DFT results

[B3LYP-D4/C-PCM] second intermediate in the aqueous cleavage of the Si-N bond of Si(NH2)F2-NHSiH3 (a cluster model of silicon nitride) by HO2⁻ (keeping its O-O bond), 3 further explicit waters, etchant at 1 mol/L, associative path; at this point: adduct: silicon–nitrogen separation along the bond to the leaving group = 1.734 angstrom, d(Si–O) of the new bond = 1.677 angstrom, bond angle between the newly attached and departing groups = 125 degrees
[B3LYP-D4/C-PCM] first transition state in the aqueous cleavage of the Si-N bond of Si(OSiH3)(NH2)2-NHSiH3 (a cluster model of silicon oxynitride) by water (helped by NH3), 3 further explicit waters, etchant at 1 mol/L, associative path; at this point: Si-O forms: silicon–nitrogen separation along the bond to the leaving group = 1.723 angstrom, imag. freq. (abs. value) = 94 cm^-1, internuclear distance of the nascent Si–O bond = 2.388 angstrom, ∠(incoming group···central atom–leaving group) = 82 degrees
[B3LYP-D4/C-PCM] first transition state of the Si-N bond-breaking wet-etch reaction of SiF3-NHSiF3 (SiN_x cluster model) with aqueous HF2⁻, 3 further explicit waters, etchant at 1 mol/L, associative path; at this point: Si-O forms: silicon–nitrogen separation along the bond to the leaving group = 1.678 angstrom, imag. freq. (abs. value) = 56 cm^-1, internuclear distance of the nascent Si–O bond = 3.169 angstrom, ∠(incoming group···central atom–leaving group) = 77 degrees
[B3LYP-D4/C-PCM] first transition state of the Si-N bond-breaking wet-etch reaction of Si(OH)3-NHSi(NH2)3 (SiN_x cluster model) with aqueous HF2⁻, 3 further explicit waters, etchant at 1 mol/L, associative path; at this point: Si-F forms: silicon–nitrogen separation along the bond to the leaving group = 1.825 angstrom, imag. freq. (abs. value) = 191 cm^-1, internuclear distance of the nascent Si–F bond = 2.300 angstrom, ∠(incoming group···central atom–leaving group) = 79 degrees
[B3LYP-D4/C-PCM] second TS of Si-N bond scission by the HF2⁻ ion in aqueous solution (Si(OH)3-NHSiH3 cluster model of silicon nitride), 4 further explicit waters, etchant at 1 mol/L, associative path; at this point: H transfer: silicon–nitrogen separation along the bond to the leaving group = 1.813 angstrom, imag. freq. (abs. value) = 989 cm^-1
[B3LYP-D4/C-PCM] first transition state for Si-N bond cleavage by HF with H3O⁺ in the SiCN cluster model SiF3-N(CH3)SiH3 in water, 3 further explicit waters, etchant at 1 mol/L, its parts already together, associative path; at this point: Si-F forms and H transfer: silicon–nitrogen separation along the bond to the leaving group = 1.685 angstrom, imag. freq. (abs. value) = 140 cm^-1, internuclear distance of the nascent Si–F bond = 2.306 angstrom, ∠(incoming group···central atom–leaving group) = 82 degrees
[B3LYP-D4/C-PCM] the first transition state in the aqueous cleavage of the Si-N bond of SiF3-NHSiF3 (a cluster model of silicon nitride) by HF with H3O⁺, 3 further explicit waters, etchant at 1 mol/L, its parts already together, associative path; at this point: Si-F forms and H transfer: silicon–nitrogen separation along the bond to the leaving group = 1.691 angstrom, imag. freq. (abs. value) = 80 cm^-1, internuclear distance of the nascent Si–F bond = 2.568 angstrom, ∠(incoming group···central atom–leaving group) = 78 degrees
[ωB97X-D3(BJ)] reactant complex of the gas-phase ligand exchange Mo((CH3)3CN)2(N(CH3)2)2 + SiH2Cl2 → Mo((CH3)3CN)2(N(CH3)2)Cl + SiH2ClN(CH3)2, singlet: r_Si–N (bond formed during the reaction) = 2.02 angstrom, Si–N Mayer BO (bond made in the reaction) = 0.57
[B3LYP-D4/C-PCM] wet-etch intermediate for aqueous cleavage of the Si-N bond in SiH(OH)2-NHSiH3, a cluster representing silicon nitride, by H2F3⁻, 3 further explicit waters, etchant at 1 mol/L, associative path; at this point: adduct: silicon–nitrogen separation along the bond to the leaving group = 2.157 angstrom, d(Si–F) of the new bond = 1.697 angstrom, bond angle between the newly attached and departing groups = 174 degrees